First-principles data

- Ti2CuAl in Pmmm, +1.5% biaxial strain in the (001) plane: r2SCAN meta-GGA longest distance from Al to its first shell of neighbours 2.913 Å, strain normal to the (001) plane -1.059 %
- triclinic La4Y3AlO12 in #2, +2.4% biaxial strain in the (100) plane: r2SCAN meta-GGA longest distance from Al to its first shell of neighbours 2.076 Å, strain normal to the (100) plane -2.201 %
- orthorhombic NbW2Pt2Al4 in #21, at 2 GPa: r2SCAN meta-GGA longest distance from Al to its first shell of neighbours 2.833 Å, change in volume -1.001 %
- Co2Ni2AgAl5 in P2/m, at 2 GPa: r2SCAN meta-GGA longest distance from Al to its first shell of neighbours 3.098 Å, change in volume -1.170 %
- Fe2AlB2 MAB phase, +0.8% biaxial strain in the (001) plane: DFT (PBEsol) longest distance from Al to its first shell of neighbours 2.285 Å, strain normal to the (001) plane -0.680 %
- LaZn2GaAl in Imm2, +0.5% biaxial strain in the (001) plane: r2SCAN meta-GGA longest distance from Al to its first shell of neighbours 2.610 Å, strain normal to the (001) plane -0.563 %
- orthorhombic AlO in #44, -3% biaxial strain in the (010) plane: HSE06 hybrid DFT longest distance from Al to its first shell of neighbours 1.788 Å, strain normal to the (010) plane 2.497 %
- Pt2Al in Pnma, +2.4% biaxial strain in the (010) plane: r2SCAN meta-GGA longest distance from Al to its first shell of neighbours 2.980 Å, strain normal to the (010) plane -2.643 %
- Mo2Co3Al in Cmmm, at 4 GPa: r2SCAN meta-GGA longest distance from Al to its first shell of neighbours 2.688 Å, change in volume -1.556 %
- orthorhombic ordered In0.6Al0.4P0.6Sb0.4 in #44, -0.5% uniaxial strain along [100]: r2SCAN meta-GGA longest distance from Al to its first shell of neighbours 2.637 Å, mean transverse strain 0.135 %
- kyanite (Al2SiO5) in P-1, -3.6% biaxial strain in the (100) plane: r2SCAN meta-GGA longest distance from Al to its first shell of neighbours 1.975 Å, strain normal to the (100) plane 2.022 %
- orthorhombic TaRh3Co3Al in #38: r2SCAN meta-GGA longest distance from Al to its first shell of neighbours 2.741 Å